Computed values

bare W(110), reaction HfCp2Cl2 → Hf(C5H5)2Cl* + Cl* (HfCp2Cl2 = dichlorobis(cyclopentadienyl)hafnium) at a full inhibitor layer of butanethiol (bound by BuSH → C4H9S* + ½ H2; 6.1 per nm²), less one molecule per cell,, 1.48 nm² cell, gas at 10 Pa | transition-state theory on optB88-vdW//r2SCAN+rVV10 (remark: not checked against measurements; from a constrained structure, not a true saddle; its electronic state is in doubt; the reference layer relaxed to a lower form; with estimated vibrations) | k$_{B}$ T² d ln k/dT for the reaction from the adsorbed state at 250 °C: 1.52 eV | log10 of the forward rate constant from the adsorbed state (s⁻¹) at 250 °C: -2.6 | log10 of the one-way (forward) rate per site in s⁻¹ at 250 °C, with no reverse reaction: -9.2
clean platinum (111) surface, tetraisopropoxohafnium adsorbed, A = 1.67 nm² per cell | transition-state theory on rev-vdW-DF2//r2SCAN+rVV10 (remark: this method missed its lab check on desorption; its electronic state is in doubt) | Arrhenius activation energy E$_{a}$,des for desorption of the intact molecule, T = 250 °C: 2.28 eV | base-10 logarithm of the rate constant for desorption of the intact molecule in s⁻¹ at 150 °C: -5.5 | base-10 logarithm of the rate constant for desorption of the intact molecule in s⁻¹ at 250 °C: -0.3 | base-10 logarithm of the rate constant for desorption of the intact molecule in s⁻¹ at 350 °C: 3.2 | base-10 logarithm of the rate constant for desorption of the intact molecule in s⁻¹ at 450 °C: 5.8
(101) face of α-cristobalite (SiO$_{2}$) bearing 4.9 single silanol groups per square nanometer, reaction O-H* + HfCl4 → O-HfCl3* + HCl at a full inhibitor layer of (dimethylamino)trimethylsilane (bound by SiMe3(NMe2) + H* → SiC3H9* + C2H7N; 2.5 per nm²), A = 1.63 nm² per cell | optB88-vdW//r2SCAN+rVV10 (remark: not checked against measurements) | ΔE$_{r}$ for forming the adsorbed products from the non-interacting reactants: 0.31 eV | ΔE, separated reactants → separated products: 0.55 eV
H/O/TiN(111) with a full O layer on the next-layer N sites and an H:O ratio of 1:3, H sitting on O, reaction Ru(tmm)(CO)3 → Ru(tmm)(CO)2* + CO (Ru(tmm)(CO)3 = tricarbonyl(trimethylenemethane)ruthenium) at a full inhibitor layer of 3-hexyne (bound by hexyne + H* → C6H11*; 3.1 per nm²), less one molecule per cell,, A = 1.62 nm² per cell | optB88-vdW//r2SCAN+rVV10 (remark: not checked against measurements; a spectator ligand has slipped on or left its metal) | ΔE, separated reactants → separated products: 2.44 eV
bare Cu(111), reaction Ru(EtCp)2 → C14H17Ru* + H* (by C-H scission; Ru(EtCp)2 = bis(ethylcyclopentadienyl)ruthenium) at a full inhibitor layer of (dimethylamino)dimethyl(octyl)silane (bound by SiMe2(nOct)(NMe2) → SiC12H28N* + ½ H2; 1.3 per nm²), less one molecule per cell,, 1.48 nm² cell, gas at 10 Pa | transition-state theory on optB88-vdW//r2SCAN+rVV10 (remark: not checked against measurements; assumes that the H is carried off; with estimated vibrations) | log10 of the net rate per site in s⁻¹ at 150 °C, ignoring competing reactions: -4.3 | log10 of the net rate per site in s⁻¹ at 250 °C, ignoring competing reactions: -1.2 | log10 of the net rate per site in s⁻¹ at 350 °C, ignoring competing reactions: -0.8
wurtzite-phase ZnO(0001) hydroxylated to a coverage of 5.6 bridge-bonded OH per nm², reaction O-H* + Ru(EtCp)2 → O-Ru(EtCp)* + EtCpH (Ru(EtCp)2 = bis(ethylcyclopentadienyl)ruthenium) at a full inhibitor layer of (dimethylamino)trimethylsilane (bound by SiMe3(NMe2) + H* → SiC3H9* + C2H7N; 2.8 per nm²), 10 Pa gas pressure, 1.44 nm² cell | transition-state theory on rev-vdW-DF2//r2SCAN+rVV10 (remark: not checked against measurements; from a constrained structure, not a true saddle; the final products' energy is unknown; the polar slab has an unscreened field; with estimated vibrations) | log10 of the net rate per site in s⁻¹ at 150 °C, ignoring competing reactions: -55.4 | log10 of the net rate per site in s⁻¹ at 250 °C, ignoring competing reactions: -45.1 | log10 of the net rate per site in s⁻¹ at 350 °C, ignoring competing reactions: -38.1
Si(100)-(2×1):Cl with one Cl per dimer atom, (cyclopentadienyl)tris(dimethylamido)hafnium adsorbed, 10 Pa gas pressure, 1.18 nm² cell | transition-state theory on r2SCAN+rVV10 (remark: not checked against measurements; an electron probably moves on adsorption) | log10(equilibrium coverage) of the molecularly adsorbed species at 250 °C, as a fraction of sites and with reactions neglected: -9.8
clean ruthenium (0001) surface, HfCl4 adsorbed on a full inhibitor layer of 1,2-ethanedithiol (bound by ethanedithiol → C2H5S2* + ½ H2; 3.2 per nm²), less one molecule per cell,, A = 1.57 nm² per cell | optB88-vdW//r2SCAN+rVV10 (remark: not checked against measurements) | adsorption energy of the intact molecule, negative when bound: -2.55 eV
m-ZrO$_{2}$($\bar{1}$11) hydroxylated with 4.5 bridging OH nm⁻², reaction Ru(acac)3 → RuC15H21O6* (in which its C bonds to the surface's O; Ru(acac)3 = tris(acetylacetonato)ruthenium), 10 Pa gas pressure, 1.33 nm² cell | transition-state theory on optB88-vdW//r2SCAN+rVV10 (remark: r2SCAN+rVV10 missed its lab check on sticking probabilities; a lower, reacted state exists; crowded by its periodic images; the product can fall back, so it assumes a further step that takes 1 s) | log10 of the net rate per site in s⁻¹ at 150 °C, ignoring competing reactions: -1.6 | log10 of the net rate per site in s⁻¹ at 250 °C, ignoring competing reactions: -4.6 | log10 of the net rate per site in s⁻¹ at 350 °C, ignoring competing reactions: -6.8 | log10 of the net rate per site in s⁻¹ at 450 °C, ignoring competing reactions: -8.4
non-crystalline Si$_{3}$N$_{4}$ with 4.3 surface NH$_{2}$ and 4.3 surface NH per square nanometer, reaction [C2H3O2]* + MoCp2H2 → H* + [C2H3O2]MoH(C5H5)2 (MoCp2H2 = bis(cyclopentadienyl)dihydridomolybdenum) at a full inhibitor layer of acetic acid (bound by AcOH + NH2* → C2H3O2* + NH3; 4.3 per nm²), 10 Pa gas pressure, 1.16 nm² cell | transition-state theory on r2SCAN+rVV10 (remark: not checked against measurements; its edge-sharing tetrahedra may be unusually reactive; one patch of a glass that a learned potential made; the slab has a lower form; with estimated vibrations) | log10 of the prefactor of the reaction from the adsorbed state in s⁻¹ at 250 °C: 11.5 | log10 of the forward rate constant from the adsorbed state (s⁻¹) at 250 °C: -18.9
OH-terminated amorphous HfO$_{2}$ (6.7 OH nm⁻²), MoO2Cl2 adsorbed on a full inhibitor layer of bis(dimethylamino)dimethylsilane (bound by SiMe2(NMe2)2 + H* → SiC4H12N* + C2H7N; 1.7 per nm²), A = 1.19 nm² per cell | rev-vdW-DF2//r2SCAN+rVV10 (remark: not checked against measurements; includes a rearrangement of the surface; one patch of a glass that a learned potential made) | adsorption energy of the intact molecule, negative when bound: -1.36 eV
amorphous MoO3 with 4.1 OH per nm² (a model of molybdenum's native oxide), carrying the product of O-H* + MoO2(acac)2 → O-MoO2(acac)* + Hacac, reaction MoO2(acac)* + H2 → (MoO2(acac)·H2)* (with its H-H bond parted), A = 1.46 nm² per cell | HSE06-D3(BJ)//r2SCAN+rVV10 (remark: not checked against measurements; one patch of a glass that a learned potential made; the precursor's own reaction is doubtful) | ΔE$_{r}$ for forming the adsorbed products from the non-interacting reactants: -0.88 eV
Ru(EtCp)(dmpd)-exposed amorphous Al$_{2}$O$_{3}$ (7.2 OH·nm⁻²) carrying O-Ru(EtCp)* from reaction with O-H*, with Hdmpd released, reaction Ru(EtCp)* + H2 → RuH(EtCp)* + H* (with that H on an atom that held the fragment), A = 1.11 nm² per cell | r2SCAN+rVV10 (remark: one patch of a glass that a learned potential made; the slab has a lower form) | Bader partial charge on the reacting O atom in the transition-state structure: -1.44 e | Bader partial charge on the reacting Ru atom in the transition-state structure: 0.73 e
GaN(0001) with every outermost Ga atom capped, 75% by OH and 25% by H$_{2}$O, reaction O-H* + HfCl4 → O-HfCl3* + HCl, 10 Pa gas pressure, 1.05 nm² cell | transition-state theory on HSE06-D3(BJ)//r2SCAN+rVV10 (remark: not checked against measurements; other bonds change too; the polar slab has an unscreened field; the slab has a lower form) | Arrhenius activation energy for desorption of the gaseous product at 250 °C: 0.29 eV | lg(k$_{des}$/s⁻¹) for gaseous product desorption, T = 250 °C: 11.6
clean tantalum (110) surface, reaction Hf(NMe2)4 → C8H23HfN4* + H* (by C-H scission; Hf(NMe2)4 = tetrakis(dimethylamido)hafnium), A = 1.23 nm² per cell | RPBE//r2SCAN+rVV10 (remark: not checked against measurements) | ΔE$_{rxn}$ (separated reactants → adsorbed products, surface annealed): -1.36 eV
a-WO$_{3}$ surface (4.1 OH nm⁻²) representing the native oxide of tungsten, reaction [C4H9O3P]H* + MoO2Cl2 → [C4H9O3P]MoO2Cl* + HCl at a full inhibitor layer of butylphosphonic acid (bound by BuPO3H2 + OH* → PC4H10O3* + H2O; 1.4 per nm²), A = 1.46 nm² per cell | r2SCAN+rVV10 (remark: one patch of a glass that a learned potential made) | Bader partial charge on the reacting O atom in the transition-state structure: -1.49 e | Bader partial charge on the reacting H atom in the transition-state structure: 0.50 e | Bader partial charge on the reacting Mo atom in the transition-state structure: 2.63 e | Bader partial charge on the reacting Cl atom in the transition-state structure: -0.48 e